First-principles data

compound  symmetry  case  theory  remark  result
amorphous In-Ga-Zn oxide (In:Ga:Zn = 2:2:1)  -  O atom (bonded to 1 In and 2 Ga at 1.83 to 2.19 Å), defect-free, quenched sample 6  r2SCAN with semicore states  such values missed their lab check; a learned potential made the glass; the sign means little, as η is near 1  ¹⁷O NMR quadrupolar coupling parameter C_Q -2.50 MHz
GaN in the flat-layer P6_3/mmc-type hexagonal structure (planarity imposed), 8.33% of cation sites occupied by La  -  epitaxial constraint: wurtzite-phase (0001), biaxial strain 0%, single quasirandom configuration, Ga<sub>44</sub>La<sub>4</sub>N<sub>48</sub>  r2SCAN+rVV10  -  unit-cell volume per cation site 24.39 Å^3; c/a axial ratio 1.643; (σ<sub>xx</sub> + σ<sub>yy</sub>)/2 with z along the plane normal, tensile positive -11.5 GPa
gaseous FeF2(CO)2  -  name: dicarbonyldifluoroiron  ωB97M-V//ωB97X-D3(BJ)  not checked against measurements; a ground state's spin is unsure  IP_ad 9.25 eV
wurtzite AlN alloyed with Be and Hf at 12.5% and 12.5% of the cation sites, respectively  -  no applied stress, one SQS realization with cell contents Al<sub>36</sub>Be<sub>6</sub>Hf<sub>6</sub>N<sub>48</sub>  HSE06 hybrid DFT  -  open-circuit LA velocity along c, v<sub>L</sub>^D 8.27 km/s
amorphous In-Ga-Zn oxide (In:Ga:Zn = 1:2:1)  -  Ga atom (bonded to 4 O; 3.29 Å from the defect) at an O vacancy holding two H (charge 0; as two H on metals; the missing O was bonded to 1 In, 2 Ga and 1 Zn; nearest metals Ga at 1.8 Å, Ga at 2.1 Å, In at 2.1 Å, Zn at 2.6 Å and Zn at 3.6 Å)  HSE06 on r2SCAN geometries  such values missed their lab check; a learned potential made the glass  ⁷¹Ga quadrupole coupling constant (C_Q) 18.9 MHz
bond scission in CH<sub>3</sub>CH* yielding CH<sub>3</sub>C* + H* on hexagonal MoSi<sub>2</sub>(10-11) terminated by Si atoms  -  -  RPBE//rev-vdW-DF2  not checked against measurements  reaction energy with each species adsorbed separately 0.48 eV
the reaction H2* + I* → HI* + H* on N/Ti-terminated TiN(100)  -  -  RPBE//rev-vdW-DF2  no saddle, and the path may rise further; the top lies below the separated reactants or products  E<sub>a</sub> along the proposed path (from separately adsorbed reactants) 1.83 eV
amorphous Ga-Zn oxide (Ga:Zn = 1:5)  -  Zn atom (bonded to 4 O; to 5 O without the defect; 3.09 Å from the defect) at interstitial H (charge +1; as a hydroxyl; nearest metals Zn at 2.4 Å, Zn at 2.4 Å, Zn at 2.6 Å, Zn at 2.8 Å and Zn at 2.8 Å)  r2SCAN meta-GGA  such values missed their lab check; a learned potential made the glass; includes a lasting rearrangement of the glass; the sign means little, as η is near 1  ⁶⁷Zn C_Q -20.7 MHz; quadrupole asymmetry parameter η 0.93
aqueous-phase Si–F bond scission in Si(OH)F<sub>2</sub>-F by water (aided by HF)  -  plus 3 explicit H2O, etchant conc. 1 M, proceeding associatively on a path other than the lowest found  ωB97M-V/SMD//B3LYP-D4  this method missed its lab check  Gibbs free energy barrier at 25 °C (largest rise from the reactants or any preceding minimum) 68.9 kJ mol⁻¹
gas-phase dissociation SiH3(tBu) → SiH3 + tBu  -  -  B2GP-PLYP-D3(BJ)//ωB97X-D3(BJ)  not checked against measurements  bond cleavage energy at 0 K 3.29 eV
the transition state of the gas-phase protolysis TiF4 + HCl → TiClF3 + HF  -  singlet path  ωB97X-D3(BJ)  -  absolute value of the imaginary frequency 500 cm-1; Hirshfeld partial charge summed over the first reactant's atoms -0.02 e
gas-phase dissociative ionization e⁻ + SiH3(CH2tBu) → SiH3 + CH2tBu⁺ (rearranged) + 2 e⁻  -  -  B2GP-PLYP-D3(BJ)//ωB97X-D3(BJ)  not checked against measurements  minimum energy thermochemically required for the reaction at 0 K 10.01 eV
Si–N bond cleavage by aqueous NH<sub>2</sub>O⁻ in the silicon nitride cluster model Si(OH)<sub>3</sub>-NH<sub>2</sub>  -  3 additional explicit H₂O, etchant at 1 mol L⁻¹, associative reaction path  ωB97M-V/SMD//B3LYP-D4  this method missed its lab check; ωB97M-V's Si-N barriers are far below those from measured etch rates  Gibbs free energy barrier at 25 °C (largest rise from the reactants or any preceding minimum) 44.7 kJ mol⁻¹; log10 of the per-bond transition state theory rate in s⁻¹ at 25 °C in 1 M etchant 5.0; log k<sub>2</sub> (Eyring, per bond, k<sub>2</sub> in M⁻¹ s⁻¹, 25 °C, infinite dilution) 8.7
bare NiSi (010) substrate (Pnma axes, b < a, c)  -  F atom (bonded to C; one of 3 alike) of intact adsorbed CF3COOH, surface coverage 0.89 nm⁻²  PBEsol ΔSCF on r2SCAN+rVV10 geometries  its lab check passed, but had no case like this; the thin slab distorts; the surface is metastable, as it has a lower form; at best metastable, as a reacted form is lower  F 1s core-electron binding energy (CEBE) from E<sub>F</sub> on a scale anchored to one measured line 687.69 eV
electron-induced fragmentation of gas-phase ZnF into F⁺, a neutral zinc atom and 2 outgoing electrons  -  -  ωB97M-V//ωB97X-D3(BJ)  not checked against measurements  minimum energy thermochemically required for the reaction at 0 K 20.32 eV
Si–O bond cleavage in Si(OH)<sub>3</sub>-OSiH<sub>3</sub> (a cluster model of SiO<sub>2</sub>) by H<sub>3</sub>PO<sub>4</sub> together with H<sub>3</sub>O⁺ in aqueous solution  -  reactants plus 3 explicit H2O, preformed etchant complex conc. 1 M, associative mechanism  r2SCAN-D4/SMD//B3LYP-D4  this method missed its lab check; the change with temperature is unreliable; a lower path may exist  log10(k<sub>Eyring</sub>/s⁻¹) per bond at 80 °C with 1 mol/L pre-associated etchant 1.8; log10(k<sub>Eyring</sub>/s⁻¹) per bond at 160 °C with 1 mol/L pre-associated etchant 1.9
zinc-blende AlAs  F-43m  Cu on Al's site, charge -2, no free-carrier scattering, 1e20 defects/cm³  HSE06 (partly with r2SCAN force constants) + T-matrix and Boltzmann transport  the same calculation in r2SCAN missed its lab check on dopants that give free carriers; the defect's scattering is probably a little low  mean defect-induced phonon scattering rate at 0.5 THz 0.012 ns⁻¹; mean defect-induced phonon scattering rate at 1 THz 0.27 ns⁻¹; mean defect-induced phonon scattering rate at 1.5 THz 3.0 ns⁻¹; mean defect-induced phonon scattering rate at 2 THz 70 ns⁻¹; mean defect-induced phonon scattering rate at 3 THz 64 ns⁻¹; mean defect-induced phonon scattering rate at 4 THz 63 ns⁻¹
surface-bound CO on the mixed Al/Co-terminated (110) plane of CoAl  -  0.91 nm² of surface per periodic cell  rev-vdW-DF2  not checked against measurements; at best metastable in rev-vdW-DF2; a forced packing, past saturation  adsorption energy per adsorbate averaged over the adlayer, 15.4 per square nanometre, negative if bound -1.00 eV
Si–O bond rupture by aqueous HF<sub>2</sub>⁻ attack on borosilicate glass modeled as the Si(OH)<sub>3</sub>–OB(OH)<sub>3</sub>⁻ cluster  -  3 additional explicit H₂O, etchant at 1 mol L⁻¹, associative reaction path  PBE0-D3(BJ)/SMD//B3LYP-D4  this method missed its lab check; continuum solvation is poor at so high a charge  Gibbs free energy barrier at 25 °C (largest rise from the reactants or any preceding minimum) 60.3 kJ mol⁻¹; log10 of the per-bond transition state theory rate in s⁻¹ at 25 °C in 1 M etchant 2.2
beta-Ga<sub>2</sub>O<sub>3</sub> (C2/m) containing 1.6×10²¹ tantalum atoms per cubic centimeter in place of 4.17% of its gallium atoms  -  neutral dopant in a periodic supercell, site coordinated by 6 O, undoped r2SCAN lattice parameters, without SOC  TASK on r2SCAN geometries  not checked against measurements; dopant states pin the Fermi level, so the carrier count is an estimate  mean energy of the second-lowest majority-spin Ta d level in the conduction band (above the valence band edge) 5.56 eV; bottom of the second-lowest majority-spin Ta d level in the conduction band (above the valence band edge) 5.46 eV; top of the second-lowest majority-spin Ta d level in the conduction band (above the valence band edge) 5.71 eV; filling of the second-lowest majority-spin Ta d level in the conduction band 0.0 %; share on Ta of the second-lowest majority-spin Ta d level in the conduction band 75 %
gaseous SnF(OH)  -  name: fluoro(hydroxo)tin  r2SCAN-D4//ωB97X-D3(BJ)  not checked against measurements  VIE 10.40 eV; IP_ad 10.03 eV; vertical electron affinity EA_v 0.67 eV; adiabatic electron affinity 0.86 eV; vertical detachment energy of the anion 0.95 eV
a free-standing (100) film of 3 cation layers cut from rutile (P42/mnm) TiO2  -  bare  r2SCAN on r2SCAN+rVV10 geometries  not checked against measurements; these methods wrongly put other TiO2 phases below rutile  excess energy over the rutile-type (P42/mnm) bulk crystal 581.6 meV per cation
clean Si(100)-p(2×2) surface with asymmetric dimers  -  Cl atom (in C2H6ClSi; bonded to Si) of reacted SiMe2Cl2 (split into C2H6ClSi (on Si) and Cl (on Si)), surface coverage 0.85 nm⁻²  r2SCAN ΔSCF on r2SCAN+rVV10 geometries  not checked against measurements; other products may be lower  core-level Cl 2p3/2 binding-energy shift (relative to Cl bonded to Si in gaseous SiMe2Cl2) -1.39 eV; initial-state part of the Cl 2p3/2 shift (relative to Cl bonded to Si in gaseous SiMe2Cl2) 0.44 eV; final-state (screening) part of the Cl 2p3/2 shift (relative to Cl bonded to Si in gaseous SiMe2Cl2) -1.83 eV
*CH<sub>3</sub>CC → *CH<sub>2</sub>CC + *H over Ru(0001)  -  -  r2SCAN+rVV10//rev-vdW-DF2  the same calculation in rev-vdW-DF2 missed its lab check  forward barrier E<sub>a</sub>,fwd, referenced to the adsorbed reactant 0.72 eV
Ir-Al compound Ir<sub>2</sub>Al<sub>9</sub>  P2<sub>1</sub>/c, monoclinic  crystal structure from r²SCAN, cell edges a, b, c in order of increasing length  LAK  -  mean Fermi velocity v<sub>F</sub> 5.98 ×10⁵ m/s
second transition state in the aqueous cleavage of the Hf-O bond of Hf(OH)3-OTi(OH)3 (a cluster model of doped or mixed HfO2) by H2O2 (keeping its O-O bond)  -  3 further explicit waters, etchant at 1 mol/L, a path on which the metal first binds the new group; at this point: Hf-O forms and 2 H transfers  B3LYP-D4/C-PCM  -  length of the Hf–O bond to the leaving group 2.137 Å; absolute value of the imaginary frequency 517 cm-1; interatomic distance r(Hf-O) for the developing bond 2.119 Å; angle between the forming bond and the leaving-group bond 90 °
amorphous Al2O3 with 7.2 OH per nm²  -  reaction [C3H4F3S]* + MoCl5 → Cl* + [C3H4F3S]MoCl4 at a full inhibitor layer of CF3C2H4SH (bound by CF3C2H4SH + OH* → C3H4SF3* + H2O; 2.7 per nm²), less one molecule per cell,, 1.11 nm² cell  HSE06-D3(BJ)//r2SCAN+rVV10  not checked against measurements; from a constrained structure, not a true saddle; one patch of a glass that a learned potential made; the products lie above the transition state; the slab has a lower form  apparent activation energy relative to the separated reactants -1.50 eV
amorphous In-Ga oxide (In:Ga = 1:1)  -  In atom (neighbours O at 2.01, 2.11, 2.12, 2.20 and 2.57 Å; H at 2.21 Å; nearest metal In at 3.36 Å; 2.21 Å from the defect) at an O vacancy holding two H (charge +1; as H2; the missing O was bonded to 3 Ga; nearest metals Ga at 1.8 Å, Ga at 2.2 Å, Ga at 2.3 Å, Ga at 3.3 Å and In at 3.4 Å)  LAK on r2SCAN geometries  a learned potential made the glass; it may ionize in a larger cell; this form is never the stable one in HSE06  integrated s spin density within the atom's PAW sphere 0.040 electrons; p-orbital spin population in the atom's PAW sphere 0.032 electrons; d-orbital spin population in the atom's PAW sphere 0.007 electrons
δ-ZnCl2(100)  -  reaction Zn* + 2 Cl* + PMe3(g) → Zn vacancy + ZnCl2(PMe3)(g) at a top Zn atom (originally bonded to 4 Cl), 1.82 nm² cell  ωB97M-V//r2SCAN+rVV10  not checked against measurements  overall reaction energy per removed atom 1.49 eV
amorphous Si<sub>2</sub>N<sub>2</sub>O (1.7 NH<sub>2</sub>/nm², 3.4 OH/nm², 3.4 NH/nm²)  -  reaction Ge2H6 → Ge2H5* + H* (with the H going to the surface's N or O, opening one of the surface's Si-N bonds), at a gas pressure of 10 Pa, in a 1.18 nm² simulation cell  transition-state theory on HSE06-D3(BJ)//r2SCAN+rVV10  r2SCAN+rVV10 missed its lab check on sticking probabilities; an unconfirmed saddle; its edge-sharing tetrahedra may be unusually reactive; one patch of a glass that a learned potential made; the saddle may be that of another motion; the slab has a lower form; with estimated vibrations  Arrhenius activation energy for reaction from the adsorbed state (250 °C) 1.56 eV; log10 of the surface reaction rate constant relative to the adsorbed state, k in s⁻¹, T = 250 °C -3.8; common logarithm of the rate coefficient for the reverse process (per second) at 250 °C 2.0; log10 of the forward rate per site in s⁻¹ at 250 °C, ignoring the reverse reaction -10.7
AlN(0001), with NH2 on three in four of the top Al atoms and NH3 on the rest  -  reaction N-H* + MoCl5 → N-MoCl4* + HCl, 1.00 nm² cell, gas at 10 Pa  transition-state theory on r2SCAN+rVV10  this method missed its lab check on sticking probabilities; a lower path may exist; a proton moves first, over the path's highest saddle; includes a surface proton's move; other bonds change too; the polar slab has an unscreened field  log10 of the site-normalized net reaction rate in s⁻¹ at 150 °C, with competing channels neglected 1.5; log10 of the site-normalized net reaction rate in s⁻¹ at 250 °C, with competing channels neglected 1.0; log10 of the site-normalized net reaction rate in s⁻¹ at 350 °C, with competing channels neglected 0.6; log10 of the site-normalized net reaction rate in s⁻¹ at 450 °C, with competing channels neglected 0.4
gaseous OsC8F6HN2O3 in the saturated vapor over solid Os2(C5HF6N2)2(CO)6 (C5HF6N2 has SMILES FC(F)(F)c1cc(C(F)(F)F)[n-]n1)  -  P-421m molecular crystal with 2 formula units in the primitive unit cell  r2SCAN-D4//rev-vdW-DF2  the same calculation in rev-vdW-DF2 missed its lab check on differences between like compounds; melting and decomposition are ignored; this method overstates metal-organics' vapor pressures, on average over tenfold  mol. frac. at temp. where VP is 1 Torr 5.3e-23